Calculated properties

monoclinic hafnium(IV) oxide, Ta<sub>Hf</sub>–Y<sub>Hf</sub> center, charge +1, spin 1/2, about C1 symmetry, nucleus: Ta with 7 O at 1.90 to 2.20 Å, part of the defect, 3.71 Å from the atom with the most spin by PBEsol on HSE06 geometries (remark: transition-metal guests' couplings missed their lab check; the PAW potential made test molecules' isotropic parts too large; the isotropic part lacks core polarization) -> isotropic ¹⁸¹Ta hyperfine coupling a -4.56 MHz